4H-SiC (P63mc), interstitial C next to interstitial H, 4H polytype, charge 0, spin 1/2, about Cs symmetry, nucleus: C with 4 Si at 1.85 to 1.91 Å, 2.75 Å from the atom with the most spin, mean of 2 alike | PBEsol on HSE06 geometries | isotropic HFCC for ¹³C 30.2 MHz | axial component b of the carbon-13 hyperfine tensor (A∥ = a + 2b) 3.02 MHz | Voronoi atomic spin population ρ 0.032 electrons
polar orthorhombic (Pca21) ZrO2, (001) film at -1% biaxial strain, uniform polarization reversal with oxygen crossing the cation planes, through Pbcm | RPA@r²SCAN on r²SCAN+rVV10 geometries (remark: not checked against measurements) | activation barrier for ferroelectric switching 146.4 meV per formula unit
the gas-phase dissociative electron attachment e⁻ + SiMeCl → SiCl⁻ + CH3 | PBE0-D3(BJ)//ωB97X-D3(BJ) (remark: not checked against measurements) | thermochemical threshold Eth(0 K) 1.74 eV
bixbyite diindium trioxide, V_O-H_i associate, spin state with total moment 0 μB for defect charge +3 and 1 μB for defect charge +2 | r²SCAN (remark: one charge is never the lowest (negative U); the pair isn't bound at some charges; this method missed its lab check) | (3+/2+) charge transition level above the VBM 1.43 eV | (3+/2+) charge transition level below the CBM 0.24 eV
gas-phase dissociative ionization e⁻ + Hmmp → CH3OCH2C(CH3)OH + CH3⁺ + 2 e⁻, parent molecule: 1-methoxy-2-methyl-2-propanol | PBE0-D3(BJ)//ωB97X-D3(BJ) | thermochemical threshold Eth(0 K) 13.42 eV
a-InGaZnO4 at a low density of 5.24 g/cm³, O atom (bonded to 2 In and 2 Zn; 2.71 Å from the defect) at an O vacancy (charge 0; the missing O was bonded to 1 In, 1 Ga and 1 Zn; nearest metals Ga at 1.5 Å, Zn at 1.7 Å, In at 2.3 Å, Zn at 3.0 Å and Zn at 3.2 Å) | LAK on r²SCAN geometries (remark: such values missed their lab check; a learned potential made the glass; the structure isn't a minimum in HSE06) | ¹⁷O quadrupolar coupling constant C_Q -1.95 MHz
hydroxylated α-cristobalite SiO2(101) with 4.9 single silanols per nm², reaction O-Hf(NEt2)3* + H → O-Hf(NEt2)2(NEtCHMe)* + H2 (hydrogen abstraction by a radical; following O-H* + Hf(NEt2)4 → O-Hf(NEt2)3* + HNEt2; the grafted Hf is bonded to one O and one OH of the surface), 1.63 nm² slab cell | r²SCAN+rVV10 (remark: not checked against measurements) | E(separated products) − E(separated reactants) -0.79 eV | reaction energy to the adsorbed product state, referenced to the separated reactants, before desorption -0.83 eV | product desorption energy 0.05 eV
RhCl2 adsorbed on Si-terminated MnP-type RhSi(011) (axes b < a < c) | rev-vdW-DF2 (remark: this method missed its lab check; some starts fell apart, so it may be short-lived) | formation energy E_f with respect to solid rhodium and gaseous HCl and H2 -1.64 eV
adsorbate-free Cu(100) surface, ordered monolayer of the thiol C12H10S (R-SH → RS* + ½ H2, R = biphenyl-4-yl), coverage 4.51 molecules nm⁻², 2 per surface cell | rev-vdW-DF2 (remark: without the metal adatoms that real thiolates bind) | ⟨N_bonds⟩ (molecule–surface) 4 per molecule | average length of the bonds between the molecule's sulfur and surface copper 2.36 angstrom
substitutional germanium (Ge_Zn) with additional hydrogen near the a-Al2O3/a-InGaZn4O7 heterointerface, at a depth of 2.3 Å in amorphous InGaZn4O7 from interface 1 | r²SCAN (remark: one site in one model; its depth differs with its charge; not checked against measurements) | detachment energy of hydrogen as a free atom when the Fermi level lies at the valence band edge of amorphous InGaZn4O7 3.32 eV | energy gain on capture of a free H atom (positive if bound), Fermi level at the centre of the a-InGaZn4O7 gap 2.66 eV | detachment energy of hydrogen as a free atom when the Fermi level lies at the conduction band edge of amorphous InGaZn4O7 2.00 eV
gas-phase reaction Sn(dmp)2 → Sn(dmp) + dmp, dmp: 3-dimethylaminopropyl | ωB97M-V//PBE0-D3(BJ) (remark: not checked against measurements) | ΔH_diss(298 K) of the bond 268.4 kJ/mol | Gibbs free energy of reaction at 298 K and 1 bar 201 kJ/mol | Gibbs free energy of reaction at 500 K and 1 bar 154 kJ/mol | Gibbs free energy of reaction at 700 K and 1 bar 107 kJ/mol
Nb5GaSn2 (I4/mcm), r2SCAN structure | r²SCAN + Boltzmann transport with a constant mean free path (remark: not checked against measurements) | three-axis-averaged transverse orbital Δρ/ρ(0) at Bℓ = 100 T nm (ℓ the mean free path) 4.6 % | three-axis-averaged transverse orbital Δρ/ρ(0) at Bℓ = 1000 T nm (ℓ the mean free path) 78 % | orbital Δρ/ρ (B ∥ I, three-axis average, Bℓ = 100 T nm) 2.2 % | orbital Δρ/ρ (B ∥ I, three-axis average, Bℓ = 1000 T nm) 23 %